* initially bare Al(100), after adsorbing 12.6 F per nm², reaction F(g) → F(surface), 1.27 nm² cell: rev-vdW-DF2//r2SCAN+rVV10 (remark: r2SCAN+rVV10 missed its lab check; a rebuilt layer, which a real surface needn't reach) mean energy of reaction for building up this coverage from zero -5.80 eV
* rock salt AlN with In on 8.33% of the cation sites, stress-free, one quasi-random Al44In4N48 cell: HSE06 on r2SCAN+rVV10 geometries (remark: not checked against measurements) valence band offset relative to the wurtzite phase (anion-aligned) 0.65 eV, CBO with respect to the wurtzite phase (anion-aligned, positive if higher than in wurtzite) 1.38 eV
* AlN(10-10), with one OH on each top Al and one H on each top N, after adsorbing 6.5 HF per nm², 0.93 nm^2 surface supercell: r2SCAN+rVV10 (remark: a rebuilt layer, which a real surface needn't reach; the starting surface has a lower form) E<sub>vac</sub>(modified) − E<sub>vac</sub>(unmodified), each relative to the potential deep in the slab -1.46 eV
* elementary step MoO<sub>2</sub>Br<sub>2</sub>* + * → MoO<sub>2</sub>Br* + Br* on Mo(110): RPBE//rev-vdW-DF2 (remark: it probably has a faster way to split) forward barrier E<sub>a</sub>,fwd, referenced to the adsorbed reactant 0.23 eV, apparent activation energy relative to the gas-phase reactant -3.07 eV
* Ru in place of one Pt atom 4.6 Å below the Pt(111) surface: r2SCAN+rVV10 on rescaled rev-vdW-DF2 geometries (remark: the same calculation in rev-vdW-DF2 missed its lab check on pure metals) energy to replace one platinum atom with ruthenium using the elemental solids as reservoirs 0.00 eV
* amorphous indium gallium oxide with an atomic In:Ga ratio of 3:1, In atom (neighbours O at 2.07, 2.13, 2.15, 2.21, 2.27 and 2.43 Å; nearest metal Ga at 2.94 Å; 4.46 Å from the defect) at an O vacancy holding one H (charge 0; as H on metal; the missing O was bonded to 2 In and 1 Ga; nearest metals In at 2.0 Å, In at 2.1 Å, In at 3.4 Å, In at 3.5 Å and In at 3.7 Å): DFT (r2SCAN) (remark: not checked against measurements; a learned potential made the glass; this method's Ga and In couplings were 30 to 70% too small in two measured radicals; the isotropic part lacks core polarization; this form is never the stable one in HSE06) isotropic hyperfine constant A<sub>iso</sub> of ¹¹⁵In 45.1 MHz, smallest-magnitude principal value of the ¹¹⁵In hyperfine tensor 43.4 MHz, ¹¹⁵In A-tensor principal value (middle by absolute value) 44.0 MHz, ¹¹⁵In hyperfine coupling tensor principal component (largest in magnitude) 47.9 MHz
* O at an interstitial site in low-density amorphous InGaZnO<sub>4</sub>, ρ = 5.53 g cm⁻³, at a site where it rests at charge 0 as a peroxide ion, with O bonded to Zn at 1.98 Å, In at 2.17 Å, and O bonded to Ga at 1.99 Å, Zn at 2.05 Å, In at 2.57 Å: HISS (remark: a learned potential made the glass; not checked against measurements, and a related check on crystals missed; one site in one model) (0/2-) defect level below the bottom of the conduction band 1.28 eV, (0/2-) defect level above the top of the valence band 2.29 eV
* TaRuB (Pmma), r2SCAN structure, axes b < c < a: LAK average carrier speed at the Fermi level 3.77 ×10⁵ m/s
* bare ruthenium(0001), reaction Hf(NMe2)4 → Hf(NMe2)3* + NMe2* (Hf(NMe2)4 = tetrakis(dimethylamido)hafnium) at a full inhibitor layer of aniline (bound by aniline → C6H6N* + ½ H2; 1.9 per nm²), 10 Pa gas pressure, 1.57 nm² cell: transition-state theory on optB88-vdW//r2SCAN+rVV10 (remark: not checked against measurements; from a constrained structure, not a true saddle; with estimated vibrations) log10 of the net turnover frequency in s⁻¹ at 150 °C, neglecting competing reactions -10.1, log10 of the net turnover frequency in s⁻¹ at 250 °C, neglecting competing reactions -9.5, log10 of the net turnover frequency in s⁻¹ at 350 °C, neglecting competing reactions -9.3
* CoSi (P213), free-standing 0.42 nm diameter [111] nanowire, 10 atoms per repeat, as Co5Si5, 300 K, current along the wire: RPBE on rescaled r2SCAN geometries (remark: not checked against measurements; partly reconstructed from the ideal cut; a lower magnetic state may have been missed) ballistic conductance G<sub>b</sub> 1.15 G₀, ballistic electrical conductance divided by cross-section area 0.622 ×10¹⁵ S/m², conductance per unit cross section relative to bulk in the ballistic limit 8.07, ratio of electrical conductivity to that of the bulk for a common constant relaxation time 9.89, percentage of ballistic conductance carried by majority-spin electrons 65 %
* rutile TiO2 with 1 Pb for Ti and 1 O vacancy in 16 formula units, lowest arrangement found, stress-free, space group Cm, the ideal rutile cell's axes a ≤ b, single domain at 0 K and fixed strain: r2SCAN+rVV10 with PBEsol's Born charges and ε∞ (remark: this method missed its lab check; the rutile cell is partly reconstructed; the rutile cell can't hold a distortion that may lower it; the cell is polar, so this may be a frozen ferroelectric's response; undoped rutile TiO2 comes out much too soft) smallest principal component of the static permittivity tensor 61.4, median eigenvalue of the static permittivity tensor ε<sub>s</sub> 116, maximum static dielectric eigenvalue ε<sub>max</sub> 237
* gas-phase ligand exchange between InCl<sub>3</sub> and AlI<sub>3</sub> to form InCl<sub>2</sub>I and AlClI<sub>2</sub>: CCSD(T)//ωB97X-D3(BJ) (remark: not checked against measurements) heat of reaction ΔH at 298 K -41.3 kJ mol⁻¹